Calculated properties

When Y₂Co₃Rh in No. 166 is calculated with r2SCAN (remark: not the ground state; doubtful), the E_form is -0.34 eV atom⁻¹.
We ran r2SCAN on Sr₂Ca₂SiGe₃N₄ in No. 6 and found that its E_form is -0.77 eV atom⁻¹.
We ran PBEsol+D3(BJ) on Au₄SiGeO₆ in No. 1 (remark: doubtful: it includes the strain energy of another functional's geometry) and found that its E_form is -0.82 eV atom⁻¹.
We ran PBEsol on PtNi₂ in No. 63 and found that its E_form is -0.07 eV atom⁻¹.
When CuInSnTeSe₃ in No. 1 is calculated with PBEsol, the E_form is -0.31 eV atom⁻¹.
When HfTiN₂ in No. 194 is calculated with mBEEF (remark: doubtful: it includes the strain energy of another functional's geometry), the E_form is -1.80 eV atom⁻¹.
When RaZnPF in No. 129 is calculated with HSE06, the E_form is -1.93 eV atom⁻¹.
We ran r2SCAN on Pt₂Au₃ in No. 166 and found that its E_form is 0.01 eV atom⁻¹.